Crystal	Space group	System	Method	Remark	Result
tetragonal RuCuSn	P4/nmm, tetragonal	-	PBEsol	-	volume 15 Å³ per atom
tetragonal EuC2	I4/mmm, tetragonal	-	OFR2	-	density of states within about 0.2 eV of the Fermi level 1.881 states/eV per atom; mean Fermi velocity 0.817 10⁵ m/s; spin polarisation near the Fermi level 93.40 %; largest spin moment on one atom 6.199 μB
Al6N2P2SbAs	P1	-	PET-OMAD-S (machine-learned potential)	-	transverse speed of sound in a polycrystal 3.583 km/s; elastic Debye temperature 456.5 K
tetragonal CaMgZn2Cd	I-4m2, tetragonal	-	SG4	-	volume 21 Å³ per atom
tetragonal RbMgAgTe2	I-4m2, tetragonal	uniaxially strained by -1% along [001]	mBEEF	-	energy relative to the unstrained cell 0.347 meV/atom; uniaxial stress, positive in tension -0.305 GPa
PdPtSi2	Pmn21	on the lattice of CoPtSi2	r2SCAN	-	resistivity at 300 K 13 μΩ cm
orthorhombic Co2Sn3Pb	Fmm2, orthorhombic	-	r2SCAN	doubtful: the cell and its end members may not have kept one structure	energy of mixing from CoSn2 and CoPb2 in the I4/mcm structure 20.93 meV/atom
hexagonal Sc2Ge	P63/mmc, hexagonal	-	r2SCAN	without LO-TO splitting	highest zone-center phonon frequency 271 cm⁻¹